Calculated properties

formula  case  theory  remark  min. E_seg, E(most stable segregation site) − E(most stable site in bulk Cu) [eV]
fcc Cu Σ5(001) twist GB with O solute  boundary loaded with 1.56 solute atoms per nm²  RPBE  the same calculation in r2SCAN missed its lab check  -0.72